DFT results

r²SCAN+rVV10 gives an O dangling bond (backed by one Hf) with added H near the interface of amorphous HfO2 on monolayer WS2 (2.0 Å from interface 1 on the amorphous HfO₂ side) (remark: one site in one model; a lower structure may be missing; not checked against measurements) a binding energy (positive if bound) relative to interstitial H 5.6 Å into the amorphous HfO2 (Fermi level at the VBM of monolayer WS2) of 0.90 eV, a binding energy (positive if bound) relative to interstitial H 5.6 Å into the amorphous HfO2 (Fermi level at mid-gap of monolayer WS2) of 1.11 eV and a binding energy (positive if bound) relative to interstitial H 5.6 Å into the amorphous HfO2 (Fermi level at the CBM of monolayer WS2) of 1.11 eV. r²SCAN on HSE06 geometries gives the point defect Pt_{Al} in wurtzite AlN (#186) (charge -2, spin 1/2, about C1 symmetry, nucleus: N with 4 Al at 1.88 to 1.91 Å, 3.21 Å from the atom with the most spin) (remark: in a test radical the isotropic part was over 25% off the all-electron value) an a_iso(¹⁴N) of 7.78 MHz and a ¹⁴N dipolar HFCC A_dip (A∥ = A_iso + 2A_dip) of 1.13 MHz. r²SCAN+rVV10 predicts that the reaction Cl(g) + H* → HCl(g) (abstraction by a radical) at a surface C atom on H-covered 4H-SiC(000-1) (0.98 nm² cell) has an outward dipole moment change Δμ per cell after the reaction step, relative to the surface before it, excluding any gas-phase product of -0.06 e Å. optB86b-vdW on r²SCAN geometries gives Mg impurity in AlMo₃ (#223) (chemical-potential range limited by precipitation of the pure elements or by vacancies forming spontaneously, without other compounds as competing phases) (remark: the same calculation in r2SCAN missed its lab check; this route is in doubt) an activation energy for Mo-vacancy-mediated diffusion at equilibrium under Mo-rich conditions, referenced to the most stable site of 6.76 eV and an equilibrium activation energy Q for diffusion via Mo vacancies in the Al-rich limit, measured from its lowest-energy site of 5.53 eV. r²SCAN gives Br interstitial migration in Al₃Sc (#221) (at the highest saddle point of the 3D migration path, Br with 3 Al and 2 Sc neighbors and host Al off-site, while at the energy minimum Br displaces one Al and sits on its site) (remark: rough, from a coarse k-mesh) a relaxation volume of 42.3 Å3. r²SCAN predicts that Li on Ir's site in amorphous Ir45Ta55 (mean over sites) (remark: not checked against measurements; a learned potential made the glass; only 2 sites gave a value; sites were chosen for an easy hop of the host's atom) has a binding energy with an adjacent iridium vacancy, positive when binding is favorable of -0.25 eV. r²SCAN+rVV10//rev-vdW-DF2 predicts that the surface step CHCHCHCHCHO* + O* → CHCHCHCHCO* + OH* on the (111) face of platinum (remark: the same calculation in rev-vdW-DF2 missed its lab check) has an E_TS − E_IS, with the reactants adsorbed separately as the initial state of 1.38 eV. B3LYP-D4/C-PCM with no outer waters predicts that [Ni(C₆H₁₈N₄)(H₂O)₂]²⁺(aq) (octahedral, triplet, ligand bound by 4 amine N; ligand, in any protonation state: triethylenetetramine) has a distance from the most positive H to its bonded O atom of 0.971 Å, a zero-point vibrational energy (ZPVE) of 831.7 kJ mol⁻¹ and a ligancy of Ni of 6.